- InAlSb2 (space group R3m), temperature: 300: r²SCAN+rVV10 lattice thermal conductivity in its best direction at 300 K by the Boltzmann equation in r2SCAN 17.93 W/(m K), mean lattice thermal conductivity with one isotope of each element at 300 K by the Boltzmann equation in r2SCAN 16.54 W/(m K), share of the heat-carrying phonons' scattering that is by four-phonon collisions at 300 K by the Boltzmann equation in r2SCAN 19.5 %, free path beyond which half of the heat is carried at 300 K by the Boltzmann equation in r2SCAN 129.9 nm, lattice thermal conductivity along a at 300 K by the Boltzmann equation in r2SCAN 17.93 W/(m K), lattice thermal conductivity along b at 300 K by the Boltzmann equation in r2SCAN 17.93 W/(m K)
- LiLa2O2(AsO4) (space group P2/c), temperature: 300: r2SCAN lattice thermal conductivity in its best direction at 300 K by the Boltzmann equation in r2SCAN 7.22 W/(m K), mean lattice thermal conductivity with one isotope of each element at 300 K by the Boltzmann equation in r2SCAN 5.58 W/(m K), share of the heat-carrying phonons' scattering that is by four-phonon collisions at 300 K by the Boltzmann equation in r2SCAN 6.0 %, free path beyond which half of the heat is carried at 300 K by the Boltzmann equation in r2SCAN 10.4 nm, lattice thermal conductivity along a at 300 K by the Boltzmann equation in r2SCAN 7.22 W/(m K), lattice thermal conductivity along b at 300 K by the Boltzmann equation in r2SCAN 6.73 W/(m K)
- BeWN2 (space group R3m), temperature: 300: r2SCAN lattice thermal conductivity in its best direction at 300 K by the Boltzmann equation in r2SCAN 55.34 W/(m K), mean lattice thermal conductivity with one isotope of each element at 300 K by the Boltzmann equation in r2SCAN 51.58 W/(m K), share of the heat-carrying phonons' scattering that is by four-phonon collisions at 300 K by the Boltzmann equation in r2SCAN 3.0 %, free path beyond which half of the heat is carried at 300 K by the Boltzmann equation in r2SCAN 100.6 nm, lattice thermal conductivity along a at 300 K by the Boltzmann equation in r2SCAN 55.34 W/(m K), lattice thermal conductivity along b at 300 K by the Boltzmann equation in r2SCAN 55.34 W/(m K)
- chernovite-(Y) (YAsO4), temperature: 300: r2SCAN lattice thermal conductivity in its best direction at 300 K by the Boltzmann equation in r2SCAN 17.96 W/(m K), mean lattice thermal conductivity with one isotope of each element at 300 K by the Boltzmann equation in r2SCAN 13.39 W/(m K), share of the heat-carrying phonons' scattering that is by four-phonon collisions at 300 K by the Boltzmann equation in r2SCAN 5.9 %, free path beyond which half of the heat is carried at 300 K by the Boltzmann equation in r2SCAN 36.8 nm, lattice thermal conductivity along a at 300 K by the Boltzmann equation in r2SCAN 11.08 W/(m K), lattice thermal conductivity along b at 300 K by the Boltzmann equation in r2SCAN 11.08 W/(m K)
- LiHg2GaSe4 (space group I-42m), temperature: 300: r²SCAN+rVV10 lattice thermal conductivity in its best direction at 300 K by the Boltzmann equation in r2SCAN 0.64 W/(m K), mean lattice thermal conductivity with one isotope of each element at 300 K by the Boltzmann equation in r2SCAN 0.59 W/(m K), share of the heat-carrying phonons' scattering that is by four-phonon collisions at 300 K by the Boltzmann equation in r2SCAN 38.8 %, free path beyond which half of the heat is carried at 300 K by the Boltzmann equation in r2SCAN 4.9 nm, lattice thermal conductivity along a at 300 K by the Boltzmann equation in r2SCAN 0.64 W/(m K), lattice thermal conductivity along b at 300 K by the Boltzmann equation in r2SCAN 0.64 W/(m K)
- BeAl2GeN4 (space group Pmn21), temperature: 300: r2SCAN lattice thermal conductivity in its best direction at 300 K by the Boltzmann equation in r2SCAN 79.72 W/(m K), mean lattice thermal conductivity with one isotope of each element at 300 K by the Boltzmann equation in r2SCAN 85.02 W/(m K), share of the heat-carrying phonons' scattering that is by four-phonon collisions at 300 K by the Boltzmann equation in r2SCAN 1.4 %, free path beyond which half of the heat is carried at 300 K by the Boltzmann equation in r2SCAN 311.6 nm, lattice thermal conductivity along a at 300 K by the Boltzmann equation in r2SCAN 79.72 W/(m K), lattice thermal conductivity along b at 300 K by the Boltzmann equation in r2SCAN 75.64 W/(m K)
- MgGaAlO4 (space group P4_122): r2SCAN lattice thermal conductivity in its best direction at 300 K by the Boltzmann equation in r2SCAN 22.18 W/(m K)
- CdSb2O4 (space group P42/mbc), temperature: 300: r2SCAN lattice thermal conductivity in its best direction at 300 K by the Boltzmann equation in r2SCAN 2.65 W/(m K), mean lattice thermal conductivity with one isotope of each element at 300 K by the Boltzmann equation in r2SCAN 2.04 W/(m K), share of the heat-carrying phonons' scattering that is by four-phonon collisions at 300 K by the Boltzmann equation in r2SCAN 25.9 %, free path beyond which half of the heat is carried at 300 K by the Boltzmann equation in r2SCAN 9.6 nm, lattice thermal conductivity along a at 300 K by the Boltzmann equation in r2SCAN 1.71 W/(m K), lattice thermal conductivity along b at 300 K by the Boltzmann equation in r2SCAN 1.71 W/(m K)
- La3TaO7 (space group Pnma), temperature: 300: r2SCAN lattice thermal conductivity in its best direction at 300 K by the Boltzmann equation in r2SCAN 2.45 W/(m K), mean lattice thermal conductivity with one isotope of each element at 300 K by the Boltzmann equation in r2SCAN 1.86 W/(m K), share of the heat-carrying phonons' scattering that is by four-phonon collisions at 300 K by the Boltzmann equation in r2SCAN 19.3 %, free path beyond which half of the heat is carried at 300 K by the Boltzmann equation in r2SCAN 6.0 nm, lattice thermal conductivity along a at 300 K by the Boltzmann equation in r2SCAN 2.45 W/(m K), lattice thermal conductivity along b at 300 K by the Boltzmann equation in r2SCAN 1.67 W/(m K)
- AgGaSi2As4 (space group I-4), temperature: 300, grain: 50: r2SCAN lattice thermal conductivity in its best direction at 300 K by the Boltzmann equation in r2SCAN 11.15 W/(m K), mean lattice thermal conductivity with one isotope of each element at 300 K by the Boltzmann equation in r2SCAN 10.43 W/(m K), share of the heat-carrying phonons' scattering that is by four-phonon collisions at 300 K by the Boltzmann equation in r2SCAN 13.1 %, free path beyond which half of the heat is carried at 300 K by the Boltzmann equation in r2SCAN 212.0 nm, lattice thermal conductivity along a at 300 K by the Boltzmann equation in r2SCAN 11.15 W/(m K), lattice thermal conductivity along b at 300 K by the Boltzmann equation in r2SCAN 11.15 W/(m K)
- CsIO3 (space group R3m), temperature: 300: r2SCAN lattice thermal conductivity in its best direction at 300 K by the Boltzmann equation in r2SCAN 1.10 W/(m K), mean lattice thermal conductivity with one isotope of each element at 300 K by the Boltzmann equation in r2SCAN 1.08 W/(m K), share of the heat-carrying phonons' scattering that is by four-phonon collisions at 300 K by the Boltzmann equation in r2SCAN 19.0 %, free path beyond which half of the heat is carried at 300 K by the Boltzmann equation in r2SCAN 7.9 nm, lattice thermal conductivity along a at 300 K by the Boltzmann equation in r2SCAN 1.10 W/(m K), lattice thermal conductivity along b at 300 K by the Boltzmann equation in r2SCAN 1.10 W/(m K)
- Cu4SnP10 (space group R3m), temperature: 300: r2SCAN lattice thermal conductivity in its best direction at 300 K by the Boltzmann equation in r2SCAN 2.59 W/(m K), mean lattice thermal conductivity with one isotope of each element at 300 K by the Boltzmann equation in r2SCAN 2.34 W/(m K), share of the heat-carrying phonons' scattering that is by four-phonon collisions at 300 K by the Boltzmann equation in r2SCAN 16.7 %, free path beyond which half of the heat is carried at 300 K by the Boltzmann equation in r2SCAN 8.6 nm, lattice thermal conductivity along a at 300 K by the Boltzmann equation in r2SCAN 2.17 W/(m K), lattice thermal conductivity along b at 300 K by the Boltzmann equation in r2SCAN 2.17 W/(m K)
- GaGeCN (space group P3m1), temperature: 300: r2SCAN lattice thermal conductivity in its best direction at 300 K by the Boltzmann equation in r2SCAN 187.93 W/(m K), mean lattice thermal conductivity with one isotope of each element at 300 K by the Boltzmann equation in r2SCAN 260.44 W/(m K), share of the heat-carrying phonons' scattering that is by four-phonon collisions at 300 K by the Boltzmann equation in r2SCAN 3.0 %, free path beyond which half of the heat is carried at 300 K by the Boltzmann equation in r2SCAN 456.0 nm, lattice thermal conductivity along a at 300 K by the Boltzmann equation in r2SCAN 187.93 W/(m K), lattice thermal conductivity along b at 300 K by the Boltzmann equation in r2SCAN 187.93 W/(m K)
- Cd2GeSiP4 (space group I-4), temperature: 300: r²SCAN+rVV10 lattice thermal conductivity in its best direction at 300 K by the Boltzmann equation in r2SCAN 13.30 W/(m K), mean lattice thermal conductivity with one isotope of each element at 300 K by the Boltzmann equation in r2SCAN 13.21 W/(m K), share of the heat-carrying phonons' scattering that is by four-phonon collisions at 300 K by the Boltzmann equation in r2SCAN 11.5 %, free path beyond which half of the heat is carried at 300 K by the Boltzmann equation in r2SCAN 475.8 nm, lattice thermal conductivity along a at 300 K by the Boltzmann equation in r2SCAN 13.30 W/(m K), lattice thermal conductivity along b at 300 K by the Boltzmann equation in r2SCAN 13.30 W/(m K)
- PtSiS (space group P2_13), temperature: 300: r²SCAN+rVV10 lattice thermal conductivity in its best direction at 300 K by the Boltzmann equation in r2SCAN 44.53 W/(m K), mean lattice thermal conductivity with one isotope of each element at 300 K by the Boltzmann equation in r2SCAN 45.73 W/(m K), share of the heat-carrying phonons' scattering that is by four-phonon collisions at 300 K by the Boltzmann equation in r2SCAN 3.8 %, free path beyond which half of the heat is carried at 300 K by the Boltzmann equation in r2SCAN 267.7 nm, lattice thermal conductivity along a at 300 K by the Boltzmann equation in r2SCAN 44.53 W/(m K), lattice thermal conductivity along b at 300 K by the Boltzmann equation in r2SCAN 44.53 W/(m K)
- Cs2NaInBi2 (space group Ibam): r²SCAN+rVV10 lattice thermal conductivity in its best direction at 300 K by the Boltzmann equation in r2SCAN 1.37 W/(m K)
- 4H-GaN, temperature: 300: r2SCAN lattice thermal conductivity in its best direction at 300 K by the Boltzmann equation in r2SCAN 183.93 W/(m K), mean lattice thermal conductivity with one isotope of each element at 300 K by the Boltzmann equation in r2SCAN 243.70 W/(m K), share of the heat-carrying phonons' scattering that is by four-phonon collisions at 300 K by the Boltzmann equation in r2SCAN 5.4 %, free path beyond which half of the heat is carried at 300 K by the Boltzmann equation in r2SCAN 288.0 nm, lattice thermal conductivity along a at 300 K by the Boltzmann equation in r2SCAN 183.93 W/(m K), lattice thermal conductivity along b at 300 K by the Boltzmann equation in r2SCAN 183.93 W/(m K) [lab value: GaN (wurtzite, P63mc): thermal conductivity 215 W/(m K) (in the basal plane, low defect density, natural isotopes)]
- GaAl3O6 (space group Cm), temperature: 300, grain: 20: r2SCAN lattice thermal conductivity in its best direction at 300 K by the Boltzmann equation in r2SCAN 35.42 W/(m K), mean lattice thermal conductivity with one isotope of each element at 300 K by the Boltzmann equation in r2SCAN 25.96 W/(m K), share of the heat-carrying phonons' scattering that is by four-phonon collisions at 300 K by the Boltzmann equation in r2SCAN 3.0 %, free path beyond which half of the heat is carried at 300 K by the Boltzmann equation in r2SCAN 65.5 nm, lattice thermal conductivity along a at 300 K by the Boltzmann equation in r2SCAN 18.47 W/(m K), lattice thermal conductivity along b at 300 K by the Boltzmann equation in r2SCAN 35.42 W/(m K)
- α-MgH2: r2SCAN lattice thermal conductivity in its best direction at 300 K by the Boltzmann equation in r2SCAN 47.69 W/(m K), rise in the lattice thermal conductivity in r2SCAN at 300 K with one isotope of each element 17.3 %
- KNaAl2Sb8 (space group Pmn2_1), temperature: 300: r²SCAN+rVV10 lattice thermal conductivity in its best direction at 300 K by the Boltzmann equation in r2SCAN 1.71 W/(m K), mean lattice thermal conductivity with one isotope of each element at 300 K by the Boltzmann equation in r2SCAN 0.88 W/(m K), share of the heat-carrying phonons' scattering that is by four-phonon collisions at 300 K by the Boltzmann equation in r2SCAN 19.9 %, free path beyond which half of the heat is carried at 300 K by the Boltzmann equation in r2SCAN 10.0 nm, lattice thermal conductivity along a at 300 K by the Boltzmann equation in r2SCAN 1.71 W/(m K), lattice thermal conductivity along b at 300 K by the Boltzmann equation in r2SCAN 0.44 W/(m K)
- zinc-blende BeS: r2SCAN lattice thermal conductivity in its best direction at 300 K by the Boltzmann equation in r2SCAN 149.78 W/(m K)
- Be2GeSiN4 (space group I-42m), temperature: 300, grain: 20: r2SCAN lattice thermal conductivity in its best direction at 300 K by the Boltzmann equation in r2SCAN 111.07 W/(m K), mean lattice thermal conductivity with one isotope of each element at 300 K by the Boltzmann equation in r2SCAN 122.36 W/(m K), share of the heat-carrying phonons' scattering that is by four-phonon collisions at 300 K by the Boltzmann equation in r2SCAN 1.6 %, free path beyond which half of the heat is carried at 300 K by the Boltzmann equation in r2SCAN 230.5 nm, lattice thermal conductivity along a at 300 K by the Boltzmann equation in r2SCAN 111.07 W/(m K), lattice thermal conductivity along b at 300 K by the Boltzmann equation in r2SCAN 111.07 W/(m K)
- MgZnTeSe (space group R3m): r²SCAN+rVV10 lattice thermal conductivity in its best direction at 300 K by the Boltzmann equation in r2SCAN 15.03 W/(m K), rise in the lattice thermal conductivity in r2SCAN with dispersion forces at 300 K with one isotope of each element 4.8 %
- HgZn3Sb8 (space group P2_1), temperature: 300: r²SCAN+rVV10 lattice thermal conductivity in its best direction at 300 K by the Boltzmann equation in r2SCAN 2.70 W/(m K), mean lattice thermal conductivity with one isotope of each element at 300 K by the Boltzmann equation in r2SCAN 2.54 W/(m K), share of the heat-carrying phonons' scattering that is by four-phonon collisions at 300 K by the Boltzmann equation in r2SCAN 13.2 %, free path beyond which half of the heat is carried at 300 K by the Boltzmann equation in r2SCAN 182.3 nm, lattice thermal conductivity along a at 300 K by the Boltzmann equation in r2SCAN 2.70 W/(m K), lattice thermal conductivity along b at 300 K by the Boltzmann equation in r2SCAN 2.68 W/(m K)
- LiAg3Si2O6 (space group P2_1): r²SCAN+rVV10 lattice thermal conductivity in its best direction at 300 K by the Boltzmann equation in r2SCAN 1.54 W/(m K)
- Cu6HfTaTe7I (space group Cm): r²SCAN+rVV10 lattice thermal conductivity in its best direction at 300 K by the Boltzmann equation in r2SCAN 2.05 W/(m K)
- MgCdSb4 (space group C222_1): r²SCAN+rVV10 lattice thermal conductivity in its best direction at 300 K by the Boltzmann equation in r2SCAN 1.25 W/(m K)
- K3NaGa4O8 (space group P21): r2SCAN lattice thermal conductivity in its best direction at 300 K by the Boltzmann equation in r2SCAN 2.09 W/(m K)
- Lu2O3 (space group Ia-3), temperature: 300: r2SCAN lattice thermal conductivity in its best direction at 300 K by the Boltzmann equation in r2SCAN 13.80 W/(m K), mean lattice thermal conductivity with one isotope of each element at 300 K by the Boltzmann equation in r2SCAN 13.87 W/(m K), share of the heat-carrying phonons' scattering that is by four-phonon collisions at 300 K by the Boltzmann equation in r2SCAN 2.4 %, free path beyond which half of the heat is carried at 300 K by the Boltzmann equation in r2SCAN 158.9 nm, lattice thermal conductivity along a at 300 K by the Boltzmann equation in r2SCAN 13.80 W/(m K), lattice thermal conductivity along b at 300 K by the Boltzmann equation in r2SCAN 13.80 W/(m K) [lab value: thermal conductivity 12.6 W/(m K) (bixbyite)]
- breathing pyrochlore CuInCr4S8, temperature: 300: r2SCAN (remark: without scattering by spins) lattice thermal conductivity in its best direction at 300 K by the Boltzmann equation in r2SCAN 12.47 W/(m K), mean lattice thermal conductivity with one isotope of each element at 300 K by the Boltzmann equation in r2SCAN 12.54 W/(m K), lattice thermal conductivity along a at 300 K by the Boltzmann equation in r2SCAN 12.47 W/(m K), lattice thermal conductivity along b at 300 K by the Boltzmann equation in r2SCAN 12.47 W/(m K), lattice thermal conductivity along c at 300 K by the Boltzmann equation in r2SCAN 12.47 W/(m K)
- CuAuGa2Te4 (space group Pc), temperature: 300: r2SCAN lattice thermal conductivity in its best direction at 300 K by the Boltzmann equation in r2SCAN 1.30 W/(m K), mean lattice thermal conductivity with one isotope of each element at 300 K by the Boltzmann equation in r2SCAN 1.16 W/(m K), share of the heat-carrying phonons' scattering that is by four-phonon collisions at 300 K by the Boltzmann equation in r2SCAN 25.1 %, free path beyond which half of the heat is carried at 300 K by the Boltzmann equation in r2SCAN 57.5 nm, lattice thermal conductivity along a at 300 K by the Boltzmann equation in r2SCAN 1.30 W/(m K), lattice thermal conductivity along b at 300 K by the Boltzmann equation in r2SCAN 1.01 W/(m K)
- Rb2InAlSn4 (space group P2_1), temperature: 300: r2SCAN lattice thermal conductivity in its best direction at 300 K by the Boltzmann equation in r2SCAN 0.99 W/(m K), mean lattice thermal conductivity with one isotope of each element at 300 K by the Boltzmann equation in r2SCAN 0.95 W/(m K), share of the heat-carrying phonons' scattering that is by four-phonon collisions at 300 K by the Boltzmann equation in r2SCAN 7.4 %, free path beyond which half of the heat is carried at 300 K by the Boltzmann equation in r2SCAN 44.0 nm, lattice thermal conductivity along a at 300 K by the Boltzmann equation in r2SCAN 0.88 W/(m K), lattice thermal conductivity along b at 300 K by the Boltzmann equation in r2SCAN 0.99 W/(m K)